Within PBEsol ΔSCF on r²SCAN geometries, an oxygen divacancy (v(O)–v(O)) in monoclinic ZnGaInO4 [P2/m] (Ga and Zn ordered in rows, charge 0, on the O site with 2 Ga at 1.88 to 2.15 Å and 2 Zn at 1.97 Å, atom: Ga with 3 O at 1.90 to 1.95 Å, 1.6 Å from the defect) (remark: such values missed their lab check, which had only other elements) is found to have a core-level Ga 2p binding-energy shift (relative to the perfect crystal) of -0.29 eV.